Computed values

Crystal & System & Functional & Mean electron effective mass [m_e] \\
\hline
cubic Li$_3$Bi & uniaxially strained by -2.25% along [111] & r²SCAN & 0.33 \\